Q: What does r2SCAN+rVV10 give for silver scandium iodide (AgScI4) (P2/m)?
A: The conduction-band effective mass along b is 0.44 m0 and the me* (3° from a*) is 46 m0.

Q: What does r2SCAN give for the Mn-Cu-Zn-Ga compound MnCuZnGa (F-43m)?
A: The real permittivity ε′ at 633 nm is 0.09 and the optical dielectric constant (imaginary part, 633 nm) is 15.

Q: What does r2SCAN+rVV10 give for C4H4N2O2 (Pbca)?
A: The effective mass of holes in the a direction is 2.5 m0, the effective hole mass along the crystallographic c axis is 3.0 m0 and the hole effective mass along the b axis is 31 m0.

Task: estimate the r2SCAN result for the Mg-Fe-Bi compound Mg14FeBi (P-6m2).
Answer: absolute local spin moment on Fe including SOC 3.13 μB and net spin magnetic moment including spin–orbit interaction 2.63 μB per formula unit

Task: estimate the r2SCAN result for SrRuAl11 (C2/m).
Answer: bulk modulus B 88 GPa

Task: estimate the r2SCAN result for strontium iron germanide (SrFe4Ge6) (I-42m).
Answer: formation enthalpy 0.0 eV per atom

Q: What does r2SCAN give for the Y-Cu-Ga compound YCu3Ga2 (P63/mmc)?
A: The plasma frequency ωp is 5.25 eV, the Fermi velocity vF (rms) is 6.46 ×10⁵ m/s, the electrical resistivity times electron MFP is 12.3 ×10⁻¹⁶ Ω m², the ħω_p,min is 3.78 eV, the maximum Drude plasma frequency is 5.85 eV and the resistivity × MFP along the best axis is 10.2 ×10⁻¹⁶ Ω m².

Task: estimate the r2SCAN result for NiPt9Zn2 (P4/mmm).
Answer: main component Vzz of the EFG tensor at Ni 4.35 ×10²¹ V/m², η of the EFG at Ni 0.00, absolute value of eQV_zz/h at the nickel nucleus 17.0 MHz, position of the highest-frequency peak in the nickel NQR spectrum 8.51 MHz, main component Vzz of the EFG tensor at Zn -0.09 ×10²¹ V/m² and η of the EFG at Zn 0.00

Q: What does r2SCAN give for ordered Sr2In0.5Al0.5 (P-1)?
A: The main component Vzz of the EFG tensor at In is 12.6 ×10²¹ V/m², the η of the EFG at In is 0.53, the absolute value of eQV_zz/h at the indium nucleus is 236 MHz, the position of the highest-frequency peak in the indium NQR spectrum is 38.3 MHz, the main component Vzz of the EFG tensor at Al is -1.45 ×10²¹ V/m² and the η of the EFG at Al is 0.74.

Task: estimate the r2SCAN+rVV10 result for rubidium potassium cadmium chloride (Rb2KCd2Cl7) (I4/mmm).
Answer: ⟨q_Bader⟩(Rb) 0.88 e, ⟨q_Bader⟩(K) 0.90 e, ⟨q_Bader⟩(Cd) 1.23 e and ⟨q_Bader⟩(Cl) -0.73 e

Task: estimate the r2SCAN result for LaCu4 (I-4m2).
Answer: maximum ρλ over the transport axes 37.3 ×10⁻¹⁶ Ω m²

Task: estimate the HSE06 result for sodium thallium zirconium fluoride (NaTlZrF6) (P-31c).
Answer: computed band gap 6.8 eV

Q: What does r2SCAN give for Si(SeO3)2 (P21/c)?
A: The density of states effective mass for electrons is 5.8 m0, the effective density of states in the conduction band at 300 K is 3.5e+20 per cm³, the splitting between the lowest and second-lowest conduction bands is 0.00 eV, the hole effective mass mp* is 5.3 m0, the hole density-of-states effective mass is 8.7 m0 and the effective density of states in the valence band at 300 K is 6.5e+20 per cm³.

Task: estimate the r2SCAN shifted to the HSE06 gap result for ErPN2 (P21/m) (remark: 4f levels left out).
Answer: computed blueshift of the absorption onset from the bandgap 0.22 eV, direct absorption onset at α = 10 μm⁻¹ 4.17 eV and ideal solar cell efficiency for a 0.5 μm thick absorber with direct absorption only 21.6 %

Q: What does r2SCAN+rVV10 give for lithium thallium protactinium sulfide (LiTl2PaS4) (P2/m)?
A: The bulk modulus B is 43 GPa.

Task: estimate the r2SCAN result for Tm2Te4SO14 (P-1).
Answer: ⟨q_Bader⟩(Tm) 2.31 e, ⟨q_Bader⟩(Te) 2.43 e, ⟨q_Bader⟩(S) 4.09 e and ⟨q_Bader⟩(O) -1.32 e